crystal, space group, case, functional, remark, result, experiment
FeCoB, "Fmmm, #69", "(110)-oriented surface, 5.3 Å slab", DFT (PBEsol), -, net magnetic moment μ 1.07 μB/atom, -
Tl3Al2GaSe5Te, Cm, -, r2SCAN+D4, -, mixing energy relative to Tl3Ga3Se5Te and Tl3Al3Se5Te in the Cm structure -12.37 meV atom⁻¹, -
Si5C, "I-4m2, #119", "point defect B_{C}, sublattice concentration 1/5", r2SCAN meta-GGA, doubtful: it includes the strain energy of another functional's geometry, ΔE_sub -0.59 eV, -
YSc2GaN4, R3m, "neutral Y-on-Ga antisite, 32-atom cell, from the pure elements", DFT (PBEsol), doubtful: it includes the strain energy of another functional's geometry, defect formation energy -2.91 eV, -
3R-WS2, "R3m, #160", "ultrathin sheet, number of layers: 5", rVV10, doubtful, CBM depth below vacuum 4.06 eV, -
HfZr5N6, "P-1, #2", -, DFT (PBEsol), -, mean density of states in a window of roughly ±0.4 eV centred on EF 0.314 states/eV per atom, -
MgZn3S3Se, R3m, "Ga substituting for Zn (next to 4 S), 1 in 12", DFT (PBEsol), "doubtful: the moment doesn't fit the electron count, so bands are partly filled on this k-mesh", total magnetic moment per cell 0.636 Bohr magnetons; largest local magnetic moment (spin contribution) 0.177 Bohr magnetons, -
hcp Pt, "P6_3/mmc, #194", -, DFT (PBE), -, length of lattice vector a 2.760 angstrom; unit cell dimension c 4.769 angstrom; density 20.60 g/cc; mean nearest-neighbour distance 2.760 angstrom; shortest interatomic contact 2.760 angstrom, Pt (Fm-3m): density 21.4 g/cm³ (at STP)
HfN, "P6_3/mmc, #194", "(10-10)-oriented surface, 5.5 Å slab", DFT (PBE), -, surface energy γ 1.91 J/m2, -
PbSnTe2, "P4/mmm, #123", "(110)-oriented surface, 19.4 Å slab", PW91, doubtful: it includes the strain energy of another functional's geometry, surface energy γ 0.02 J/m2, -
SnSi3GeC3, "Cm, #8", -, DFT (PBE), -, mean density of states in a window of roughly ±0.4 eV centred on EF 0.046 states/eV per atom, -
ScTeCl, -, "ultrathin sheet, biaxial strain ε∥ = +1%", RPBE, doubtful, ionization potential (IP) 4.61 eV, -
MoWO6, P-1, -, DFT (PBEsol), doubtful, hole effective mass (harmonic mean over directions) 2.841 m_0, -
rock-salt BaO, -, "(001)-oriented surface, 13.7 Å slab", DFT (PBEsol), -, surface energy γ 0.36 J/m2, -
InAl2N3, "Cmc2_1, #36", "(110)-oriented surface, 4.9 Å slab", PBE0@PBE, -, calculated direct band gap 2.802 eV, -
MoS2, -, ultrathin sheet, TPSS, -, ionization potential (IP) 5.97 eV, -